First-principles data

Si diffusion along the Σ17 (530)[001] symmetric tilt grain boundary in bcc W by GGA-PBEsol (remark: the same calculation in r2SCAN missed its lab check) -> segregation energy from its most stable site in bulk W (negative if bound) -1.05 eV